formula  symmetry  system  method  remark  result
4H-SiC  -  interstitial C neighboring an O interstitial, in its lowest form at each charge  HSE  not checked against measurements  ΔE_f (q = 0) at a hydrostatic volume change ΔV/V_0 = -1.5% 393 meV; ΔE_f (q = 0) at a hydrostatic volume change ΔV/V_0 = +1.5% -380 meV; strain-induced shift in formation energy under -2% in-plane biaxial strain on (001), charge state q = 0 577 meV; strain-induced shift in formation energy under +2% in-plane biaxial strain on (001), charge state q = 0 -579 meV; change in defect formation energy at -1% strain under uniaxial stress along [100] for charge state 0, most favorable orientation 14 meV; change in defect formation energy at +1% strain under uniaxial stress along [100] for charge state 0, most favorable orientation -168 meV
GaN  -  substitutional Au impurity at the Ga site, in its lowest form at each charge  HSE  not checked against measurements  ΔE_f (q = 0) at a hydrostatic volume change ΔV/V_0 = -1.5% 144 meV; ΔE_f (q = 0) at a hydrostatic volume change ΔV/V_0 = +1.5% -141 meV; strain-induced shift in formation energy under +2% in-plane biaxial strain on (001), charge state q = 0 -354 meV; change in defect formation energy at -1% strain under uniaxial stress along [100] for charge state 0, most favorable orientation 21 meV; change in defect formation energy at +1% strain under uniaxial stress along [100] for charge state 0, most favorable orientation -113 meV
C54 TiSi2  Fddd  Ir on Ti's site  GGA-PBEsol  not checked against measurements  change in defect formation energy at -1.5% volumetric strain under hydrostatic deformation -67 meV; change in defect formation energy at +1.5% volumetric strain under hydrostatic deformation 65 meV; ΔE_f at -2% biaxial strain in the (001) plane -191 meV; ΔE_f at +2% biaxial strain in the (001) plane 109 meV; ΔE_f at -1% strain under uniaxial stress along [100] -50 meV; ΔE_f at +1% strain under uniaxial stress along [100] 41 meV
cassiterite (SnO2)  -  substitutional Ga impurity at the Sn site neighboring a H interstitial, in its lowest form at each charge  HSE  not checked against measurements  ΔE_f (q = 0) at a hydrostatic volume change ΔV/V_0 = -1.5% -46 meV; ΔE_f (q = 0) at a hydrostatic volume change ΔV/V_0 = +1.5% 37 meV; strain-induced shift in formation energy under -2% in-plane biaxial strain on (001), charge state q = 0 -23 meV; strain-induced shift in formation energy under +2% in-plane biaxial strain on (001), charge state q = 0 -36 meV; change in defect formation energy at -1% strain under uniaxial stress along [100] for charge state 0, most favorable orientation -22 meV; change in defect formation energy at +1% strain under uniaxial stress along [100] for charge state 0, most favorable orientation -23 meV
orthorhombic HfO2  Pca2_1  oxygen divacancy, in its lowest form at each charge  HSE  not checked against measurements  ΔE_f (q = -4, E_F = E_VBM) at a hydrostatic volume change ΔV/V_0 = -1.5% 111 meV; ΔE_f (q = -4, E_F = E_VBM) at a hydrostatic volume change ΔV/V_0 = +1.5% -105 meV; ΔE_form (-2% biaxial strain, (001) plane, q = -4, E_F at VBM) -180 meV; ΔE_form (+2% biaxial strain, (001) plane, q = -4, E_F at VBM) -76 meV; ΔE_f (q = -4, E_F = E_VBM) at -1% strain under uniaxial stress along [100] -132 meV; ΔE_f (q = -4, E_F = E_VBM) at +1% strain under uniaxial stress along [100] 109 meV
cubic Y2O3  Ia-3  Cl on O's site, in its lowest form at each charge  HSE  the supercell may bias an open shell's anisotropy; not checked against measurements  ΔE_f (q = 0) at a hydrostatic volume change ΔV/V_0 = -1.5% 197 meV; ΔE_f (q = 0) at a hydrostatic volume change ΔV/V_0 = +1.5% -195 meV; formation energy relative to the unstrained crystal at -2% biaxial strain in the (001) plane, most stable orientation, defect charge 0 189 meV; formation energy relative to the unstrained crystal at +2% biaxial strain in the (001) plane, most stable orientation, defect charge 0 -325 meV; change in defect formation energy at -1% strain under uniaxial stress along [110] for charge state 0, most favorable orientation 10 meV; change in defect formation energy at +1% strain under uniaxial stress along [110] for charge state 0, most favorable orientation -120 meV
hcp Ti  -  Re on a lattice site  GGA-PBEsol  this method missed its lab check  change in defect formation energy at -1.5% volumetric strain under hydrostatic deformation -42 meV; change in defect formation energy at +1.5% volumetric strain under hydrostatic deformation 42 meV; ΔE_f at -2% biaxial strain in the (001) plane -53 meV; ΔE_f at +2% biaxial strain in the (001) plane 2 meV; strain-induced shift in formation energy for the lowest-energy defect orientation, uniaxial stress along [100], -1% strain -67 meV; strain-induced shift in formation energy for the lowest-energy defect orientation, uniaxial stress along [100], +1% strain -108 meV
low quartz (SiO2)  -  substitutional Pb impurity at the Si site, in its lowest form at each charge  HSE  not checked against measurements  ΔE_f (q = 0) at a hydrostatic volume change ΔV/V_0 = -1.5% 46 meV; ΔE_f (q = 0) at a hydrostatic volume change ΔV/V_0 = +1.5% -40 meV; strain-induced shift in formation energy under -2% in-plane biaxial strain on (001), charge state q = 0 114 meV; strain-induced shift in formation energy under +2% in-plane biaxial strain on (001), charge state q = 0 -108 meV; change in defect formation energy at -1% strain under uniaxial stress along [100] for charge state 0, most favorable orientation -8 meV; change in defect formation energy at +1% strain under uniaxial stress along [100] for charge state 0, most favorable orientation -45 meV
θ-TaN  P-6m2  Au on Ta's site  GGA-PBEsol  not checked against measurements  change in defect formation energy at -1.5% volumetric strain under hydrostatic deformation 111 meV; change in defect formation energy at +1.5% volumetric strain under hydrostatic deformation -114 meV; ΔE_f at -2% biaxial strain in the (001) plane 380 meV; ΔE_f at +2% biaxial strain in the (001) plane -429 meV; ΔE_f at -1% strain under uniaxial stress along [100] 79 meV; ΔE_f at +1% strain under uniaxial stress along [100] -64 meV
diamond (C)  -  B on a lattice site neighboring B on a lattice site, in its lowest form at each charge  HSE  the pair may not be bound  ΔE_f (q = -2, E_F = E_VBM) at a hydrostatic volume change ΔV/V_0 = -1.5% 169 meV; ΔE_f (q = -2, E_F = E_VBM) at a hydrostatic volume change ΔV/V_0 = +1.5% -169 meV; E_f(ε) − E_f(0) for charge state q = -2 with E_F at the VBM, biaxial strain ε = -2% in the (001) plane, most favorable orientation 104 meV; E_f(ε) − E_f(0) for charge state q = -2 with E_F at the VBM, biaxial strain ε = +2% in the (001) plane, most favorable orientation -905 meV; change in defect formation energy at -1% strain under uniaxial stress along [110] for charge state -2, most favorable orientation, Fermi level at the VBM -8 meV; change in defect formation energy at +1% strain under uniaxial stress along [110] for charge state -2, most favorable orientation, Fermi level at the VBM -225 meV
α-Al2O3  -  interstitial O, in its lowest form at each charge  HSE  not checked against measurements  ΔE_f (q = 0) at a hydrostatic volume change ΔV/V_0 = -1.5% 187 meV; ΔE_f (q = 0) at a hydrostatic volume change ΔV/V_0 = +1.5% -182 meV; strain-induced shift in formation energy under +2% in-plane biaxial strain on (001), charge state q = 0 -457 meV; change in defect formation energy at -1% strain under uniaxial stress along [100] for charge state 0, most favorable orientation 38 meV; change in defect formation energy at +1% strain under uniaxial stress along [100] for charge state 0, most favorable orientation -102 meV
β-Si3N4  P6_3/m  vacancy on the N sublattice, in its lowest form at each charge  HSE  not checked against measurements  ΔE_f (q = -1, E_F = E_VBM) at a hydrostatic volume change ΔV/V_0 = -1.5% -75 meV; ΔE_f (q = -1, E_F = E_VBM) at a hydrostatic volume change ΔV/V_0 = +1.5% 61 meV; ΔE_form (-2% biaxial strain, (001) plane, q = -1, E_F at VBM) -606 meV; ΔE_form (+2% biaxial strain, (001) plane, q = -1, E_F at VBM) 543 meV; change in defect formation energy at -1% strain under uniaxial stress along [100] for charge state -1, most favorable orientation, Fermi level at the VBM -147 meV; change in defect formation energy at +1% strain under uniaxial stress along [100] for charge state -1, most favorable orientation, Fermi level at the VBM 16 meV
CsCl-type NiAl  -  substitutional Pt impurity at the Al site  GGA-PBEsol  not checked against measurements  change in defect formation energy at -1.5% volumetric strain under hydrostatic deformation 42 meV; change in defect formation energy at +1.5% volumetric strain under hydrostatic deformation -38 meV; ΔE_f at -2% biaxial strain in the (001) plane -23 meV; ΔE_f at +2% biaxial strain in the (001) plane -94 meV; ΔE_f at -1% strain under uniaxial stress along [100] 0 meV; ΔE_f at +1% strain under uniaxial stress along [100] -11 meV
fcc Ir  Fm-3m  Si on Ir's site  GGA-PBEsol  this method missed its lab check  change in defect formation energy at -1.5% volumetric strain under hydrostatic deformation -61 meV; change in defect formation energy at +1.5% volumetric strain under hydrostatic deformation 53 meV; ΔE_f at -2% biaxial strain in the (111) plane -173 meV; ΔE_f at +2% biaxial strain in the (111) plane 51 meV; ΔE_f at -1% strain under uniaxial stress along [100] -26 meV; ΔE_f at +1% strain under uniaxial stress along [100] 7 meV
AlN  -  substitutional Li impurity at the Al site neighboring a vacancy on the N sublattice, in its lowest form at each charge  HSE  not checked against measurements  ΔE_f (q = 0) at a hydrostatic volume change ΔV/V_0 = -1.5% 75 meV; ΔE_f (q = 0) at a hydrostatic volume change ΔV/V_0 = +1.5% -89 meV; strain-induced shift in formation energy under -2% in-plane biaxial strain on (001), charge state q = 0 140 meV; strain-induced shift in formation energy under +2% in-plane biaxial strain on (001), charge state q = 0 -276 meV; change in defect formation energy at -1% strain under uniaxial stress along [100] for charge state 0, most favorable orientation 26 meV; change in defect formation energy at +1% strain under uniaxial stress along [100] for charge state 0, most favorable orientation -45 meV
monoclinic ZrO2  -  substitutional Rh impurity at the Zr site, in its lowest form at each charge  HSE  the supercell may bias an open shell's anisotropy; not checked against measurements  ΔE_f (q = 0) at a hydrostatic volume change ΔV/V_0 = -1.5% -36 meV; ΔE_f (q = 0) at a hydrostatic volume change ΔV/V_0 = +1.5% 47 meV; strain-induced shift in formation energy under -2% in-plane biaxial strain on (001), charge state q = 0 -288 meV; strain-induced shift in formation energy under +2% in-plane biaxial strain on (001), charge state q = 0 207 meV; ΔE_f (q = 0) at -1% strain under uniaxial stress along [100] -8 meV; ΔE_f (q = 0) at +1% strain under uniaxial stress along [100] 12 meV
Ru  -  Cd on a lattice site  GGA-PBEsol  this method missed its lab check  change in defect formation energy at -1.5% volumetric strain under hydrostatic deformation 149 meV; change in defect formation energy at +1.5% volumetric strain under hydrostatic deformation -150 meV; ΔE_f at -2% biaxial strain in the (001) plane 209 meV; ΔE_f at +2% biaxial strain in the (001) plane -219 meV; ΔE_f at -1% strain under uniaxial stress along [100] 35 meV; ΔE_f at +1% strain under uniaxial stress along [100] -42 meV
zinc-blende SiGe  F-43m  P on Ge's site next to P on Si's site, an ordered alloy, in its lowest form at each charge  HSE  not checked against measurements  ΔE_f (q = +1, E_F = E_VBM) at a hydrostatic volume change ΔV/V_0 = -1.5% -28 meV; ΔE_f (q = +1, E_F = E_VBM) at a hydrostatic volume change ΔV/V_0 = +1.5% 25 meV; E_f(ε) − E_f(0) for charge state q = +1 with E_F at the VBM, biaxial strain ε = -2% in the (001) plane, most favorable orientation 26 meV; E_f(ε) − E_f(0) for charge state q = +1 with E_F at the VBM, biaxial strain ε = +2% in the (001) plane, most favorable orientation 195 meV; change in defect formation energy at -1% strain under uniaxial stress along [110] for charge state +1, most favorable orientation, Fermi level at the VBM 22 meV; change in defect formation energy at +1% strain under uniaxial stress along [110] for charge state +1, most favorable orientation, Fermi level at the VBM 10 meV
zircon-type HfSiO4  -  substitutional Zn impurity at the Hf site, in its lowest form at each charge  HSE  not checked against measurements  ΔE_f (q = -2, E_F = E_VBM) at a hydrostatic volume change ΔV/V_0 = -1.5% 50 meV; ΔE_f (q = -2, E_F = E_VBM) at a hydrostatic volume change ΔV/V_0 = +1.5% -70 meV; ΔE_form (-2% biaxial strain, (001) plane, q = -2, E_F at VBM) -94 meV; ΔE_form (+2% biaxial strain, (001) plane, q = -2, E_F at VBM) -62 meV; change in defect formation energy at -1% strain under uniaxial stress along [100] for charge state -2, most favorable orientation, Fermi level at the VBM -17 meV; change in defect formation energy at +1% strain under uniaxial stress along [100] for charge state -2, most favorable orientation, Fermi level at the VBM -6 meV
ZnO  -  substitutional Li impurity at the Zn site, in its lowest form at each charge  HSE  unreliable, as a carrier is only weakly bound; not checked against measurements  ΔE_f (q = 0) at a hydrostatic volume change ΔV/V_0 = -1.5% -56 meV; ΔE_f (q = 0) at a hydrostatic volume change ΔV/V_0 = +1.5% 47 meV; strain-induced shift in formation energy under -2% in-plane biaxial strain on (001), charge state q = 0 -108 meV; strain-induced shift in formation energy under +2% in-plane biaxial strain on (001), charge state q = 0 76 meV; change in defect formation energy at -1% strain under uniaxial stress along [100] for charge state 0, most favorable orientation -31 meV; change in defect formation energy at +1% strain under uniaxial stress along [100] for charge state 0, most favorable orientation -4 meV
sinoite (Si2N2O)  -  substitutional F impurity at the O site, in its lowest form at each charge  HSE  not checked against measurements  ΔE_f (q = +1, E_F = E_VBM) at a hydrostatic volume change ΔV/V_0 = -1.5% -16 meV; ΔE_f (q = +1, E_F = E_VBM) at a hydrostatic volume change ΔV/V_0 = +1.5% 3 meV; ΔE_form (-2% biaxial strain, (001) plane, q = +1, E_F at VBM) -116 meV; ΔE_form (+2% biaxial strain, (001) plane, q = +1, E_F at VBM) 1 meV; ΔE_f (q = +1, E_F = E_VBM) at -1% strain under uniaxial stress along [100] -51 meV; ΔE_f (q = +1, E_F = E_VBM) at +1% strain under uniaxial stress along [100] 46 meV
bixbyite In2O3  Ia-3  N on O's site next to interstitial H, in its lowest form at each charge  HSE  not checked against measurements  ΔE_f (q = 0) at a hydrostatic volume change ΔV/V_0 = -1.5% 57 meV; ΔE_f (q = 0) at a hydrostatic volume change ΔV/V_0 = +1.5% -56 meV; formation energy relative to the unstrained crystal at -2% biaxial strain in the (001) plane, most stable orientation, defect charge 0 38 meV; formation energy relative to the unstrained crystal at +2% biaxial strain in the (001) plane, most stable orientation, defect charge 0 -108 meV; change in defect formation energy at -1% strain under uniaxial stress along [110] for charge state 0, most favorable orientation 0 meV; change in defect formation energy at +1% strain under uniaxial stress along [110] for charge state 0, most favorable orientation -26 meV
tetragonal GeO2  -  substitutional Ni impurity at the Ge site, in its lowest form at each charge  HSE  the supercell may bias an open shell's anisotropy; not checked against measurements  ΔE_f (q = -1, E_F = E_VBM) at a hydrostatic volume change ΔV/V_0 = -1.5% 55 meV; ΔE_f (q = -1, E_F = E_VBM) at a hydrostatic volume change ΔV/V_0 = +1.5% -56 meV; ΔE_form (-2% biaxial strain, (001) plane, q = -1, E_F at VBM) 190 meV; ΔE_form (+2% biaxial strain, (001) plane, q = -1, E_F at VBM) -161 meV; ΔE_f (q = -1, E_F = E_VBM) at -1% strain under uniaxial stress along [100] 29 meV; ΔE_f (q = -1, E_F = E_VBM) at +1% strain under uniaxial stress along [100] -20 meV
Ge  -  vacancy neighboring an O interstitial, in its lowest form at each charge  HSE  -  ΔE_f (q = 0) at a hydrostatic volume change ΔV/V_0 = -1.5% -106 meV; ΔE_f (q = 0) at a hydrostatic volume change ΔV/V_0 = +1.5% 89 meV; formation energy relative to the unstrained crystal at -2% biaxial strain in the (001) plane, most stable orientation, defect charge 0 -611 meV; formation energy relative to the unstrained crystal at +2% biaxial strain in the (001) plane, most stable orientation, defect charge 0 -39 meV; change in defect formation energy at -1% strain under uniaxial stress along [110] for charge state 0, most favorable orientation -148 meV; change in defect formation energy at +1% strain under uniaxial stress along [110] for charge state 0, most favorable orientation -8 meV